{"formula": "monoclinic Am2 Ba1 O6 Sr1", "sg": "P2_1/m", "xc": "r²SCAN shifted to the HSE06 gap", "static refractive index n(0)": 2.29, "clamped-ion dielectric permittivity ε(∞)": 5.26, "589 nm refractive index": 2.54, "long-wavelength refractive-index anisotropy": 0.381, "double refraction for 589 nm light": 0.676, "direct absorption onset at α = 1 μm⁻¹ [eV]": 2.79}
{"formula": "monoclinic Co1 Li1 Na3 O6 Te1", "sg": "C2", "xc": "r²SCAN+U shifted to the HSE06 gap", "static refractive index n(0)": 1.79, "clamped-ion dielectric permittivity ε(∞)": 3.19, "589 nm refractive index": 1.82, "long-wavelength refractive-index anisotropy": 0.055, "double refraction for 589 nm light": 0.061, "Abbe coefficient": 36}